r2SCAN+rVV10 run on Ho1 Na1 Te2(10-14) (R-3m) finished: surface energy σ = 0.46 J m-2